{"compound": "MnRhNiAl", "space_group": "Pmmm", "method": "DFT-PBEsol", "net magnetization [Bohr magnetons per atom]": 1.10}
{"compound": "cubic Ru2Y2O7", "space_group": "Fd-3m", "method": "mTASK", "net magnetization [Bohr magnetons per atom]": 0.36}
{"compound": "tetragonal Nb2MnO6", "space_group": "P4_2/mnm", "system": "constrained to the CuNb2O6 lattice", "method": "TASK", "net magnetization [Bohr magnetons per atom]": 0.56}
{"compound": "tetragonal CoRhCaP2", "space_group": "I-4m2", "method": "DFT (r2SCAN)", "net magnetization [Bohr magnetons per atom]": 0.21}
{"compound": "hexagonal InCo3Sc2", "space_group": "P6_3/mmc", "method": "DFT-PBEsol", "net magnetization [Bohr magnetons per atom]": 0.34}
{"compound": "cubic Co2ZrEr", "space_group": "Fm-3m", "system": "biaxial ε∥ = +3%, (110) plane", "method": "DFT-PBEsol", "net magnetization [Bohr magnetons per atom]": 0.94}
{"compound": "tetragonal MnK2CsO4", "space_group": "I-42m", "method": "DFT-PBEsol", "net magnetization [Bohr magnetons per atom]": 0.25}
{"compound": "tetragonal IrCr7", "space_group": "P4/mmm", "method": "DFT-PBEsol", "remark": "doubtful", "net magnetization [Bohr magnetons per atom]": 0.16}
{"compound": "tetragonal Li2Ni9Fe", "space_group": "P4/mmm", "system": "constrained to the FeNi9Cu2 lattice", "method": "DFT (r2SCAN)", "net magnetization [Bohr magnetons per atom]": 0.70}
{"compound": "tetragonal Ni9FeTi2", "space_group": "P4/mmm", "method": "HISS", "net magnetization [Bohr magnetons per atom]": 0.50}
{"compound": "orthorhombic MnB4", "space_group": "Immm", "system": "biaxial ε∥ = +1.2%, (100) plane", "method": "v2-sregTM", "net magnetization [Bohr magnetons per atom]": 0.12}
{"compound": "hexagonal Mo3Ni2O8", "space_group": "P6_3mc", "system": "uniaxial [0001] strain of +2%", "method": "DFT (r2SCAN)", "remark": "doubtful: a label or description may not fit the structure that was computed", "net magnetization [Bohr magnetons per atom]": 0.31}